Calculated properties

At the r2SCAN+rVV10 level, C<sub>13</sub>H<sub>13</sub>N<sub>3</sub>O<sub>4</sub> (Pc) shows an elastic constant (C44) of 1.1 GPa, an elastic constant (C55) of 4.8 GPa, an elastic constant (C66) of 11.7 GPa, an elastic constant (C15) of -0.6 GPa, an elastic constant (C25) of 1.1 GPa and an elastic constant (C35) of -4.9 GPa. At the DFT (r2SCAN) level, B<sub>2</sub>InIr<sub>3</sub> (Pmma) shows a resistivity times mean free path along worst axis of 38.8 ×10⁻¹⁶ Ω m². According to DFT (r2SCAN), La2Co4GaAl (P-3m1) has an absorption of a small sphere in water (400 to 700 nm) of 20 μm²/μm³ and an absorption of a small sphere in water (700 to 1350 nm) of 5.1 μm²/μm³. At the DFT (r2SCAN) level, cadmium metagermanate (C2/c) shows an electrons per atom (filled shells, O 2p) of 5.1 and a band centre from the valence band top (filled shells, O 2p) of -2.49 eV. According to r2SCAN+rVV10, Cs2LiNp2S6 (C2/m) has a site moments (Np) of 2.67 μB. According to DFT (r2SCAN), pyrochlore cadmium pyrotantalate has a distance to the next valence band of 0.00 eV. According to DFT (r2SCAN), Hf3Zr13 (Amm2) has an electrons per atom (filled shells, Hf 5d) of 3.0, a band centre from the Fermi level (filled shells, Hf 5d) of -1.64 eV, an electrons per atom (filled shells, Zr 4d) of 3.1 and a band centre from the Fermi level (filled shells, Zr 4d) of -1.59 eV. According to DFT (r2SCAN), AgLa<sub>4</sub>Rh<sub>2</sub> (Cc) has a nearest neighbours (La–Rh) of 2.73 Å and a nearest neighbours (La–Ag) of 3.00 Å. According to DFT (r2SCAN), Ge<sub>4</sub>Ni<sub>3</sub>RuY<sub>2</sub> (P-4m2) has a colour CIELAB (L*) of 76, a colour CIELAB (a*) of -2, a colour CIELAB (b*) of 4 and a colour CIELAB (C*) of 4. At the DFT (r2SCAN) level, Au<sub>4</sub>Sc<sub>2</sub>Zn<sub>5</sub> (Fmmm) shows a states at the Fermi level per eV per atom of its element (Sc 3d) of 0.75, a states at the Fermi level per eV per atom of its element (Au 5d) of 0.038 and a states at the Fermi level per eV per atom of its element (Zn 3d) of 0.004. At the DFT (r2SCAN) level, Al<sub>9</sub>Rh<sub>4</sub>Sc<sub>11</sub> (Cmmm) shows an electrons per atom (filled shells, Sc 3d) of 1.9, a band centre from the Fermi level (filled shells, Sc 3d) of -1.86 eV, an electrons per atom (filled shells, Rh 4d) of 8.4, a band centre from the Fermi level (filled shells, Rh 4d) of -2.80 eV, an electrons per atom (filled shells, Al 3p) of 2.5 and a band centre from the Fermi level (filled shells, Al 3p) of -2.39 eV. At the DFT (r2SCAN) level, MgCuAs2O7 (P21/c) shows a formation energy of -1.59 eV per atom. According to DFT (r2SCAN), CuTa4Te4Se4 (F-43m) has an electrons per atom (filled shells, Te 5p) of 4.4, a band centre from the Fermi level (filled shells, Te 5p) of -2.62 eV, an electrons per atom (filled shells, Se 4p) of 4.3 and a band centre from the Fermi level (filled shells, Se 4p) of -3.50 eV. According to r2SCAN+U, RbFeTeO6 (P312) has a nearest neighbours (Fe–O) of 1.87 Å, a nearest neighbours (Te–O) of 1.93 Å and a nearest neighbours (Rb–O) of 2.88 Å. According to hybrid DFT (HSE06), Sb2OF8 (C2/m) has a calculated least direct gap of 4.30 eV, a calculated band gap with spin-orbit coupling of 4.31 eV and a calculated least direct gap with spin-orbit coupling of 4.31 eV. According to DFT (r2SCAN), C<sub>4</sub>KO<sub>12</sub>Sr<sub>3</sub> (R32) has a magnetic moment of 0.05 μB per atom. According to r2SCAN + SOC, Na<sub>4</sub>P<sub>2</sub>Se<sub>6</sub> (Cmce) has a valence spin splitting of 0.00 meV, a valence spin splitting coefficient α of 0.00 eV Å, a conduction spin splitting of 0.00 meV and a conduction spin splitting coefficient α of 0.00 eV Å. According to DFT (r2SCAN), dicalcium hexaborate (P2<sub>1</sub>/c) has an elastic constant (C11) of 214 GPa, an elastic constant (C12) of 52.5 GPa, an elastic constant (C13) of 74.3 GPa, an elastic constant (C22) of 230 GPa, an elastic constant (C23) of 41.0 GPa and an elastic constant (C33) of 179 GPa. At the DFT (r2SCAN) level, Al<sub>2</sub>InLa<sub>8</sub> (Immm) shows an electrons per atom (filled shells, La 5d) of 2.3, a band centre from the Fermi level (filled shells, La 5d) of -1.21 eV, an electrons per atom (filled shells, La 4f) of 0.1, a band centre from the Fermi level (filled shells, La 4f) of -0.83 eV, an electrons per atom (filled shells, In 5s) of 1.2 and a band centre from the Fermi level (filled shells, In 5s) of -5.40 eV. At the DFT (r2SCAN) level, CsF<sub>8</sub>H<sub>2</sub>Tc (P-1) shows a site moments (Tc) of 1.08 μB. According to DFT (r2SCAN), Mg2Ru5GaP2 (P4/mbm) has a volume of 14.2 Å³ per atom. According to DFT (r2SCAN), Al<sub>9</sub>IrSr (P6<sub>3</sub>/mmc) has an elastic constant (C11) of 98.6 GPa, an elastic constant (C12) of 61.0 GPa, an elastic constant (C13) of 63.5 GPa, an elastic constant (C33) of 187 GPa and an elastic constant (C44) of 54.1 GPa. According to DFT (r2SCAN), GaNiV (I4mm) has a nearest neighbours (Ni–Ga) of 2.48 Å and a nearest neighbours (V–Ni) of 2.56 Å. According to DFT (r2SCAN), AgAl<sub>2</sub>Pd (P4/mmm) (remark: metallic, and in good metals electrons carry most of the heat) has a bulk over shear modulus of 2.90, a longitudinal sound speed of 5.20 km/s, a transverse sound speed of 2.53 km/s, a mean sound speed of 2.84 km/s, a Debye temperature of 342 K and a minimum lattice thermal conductivity of 0.94 W/(m K).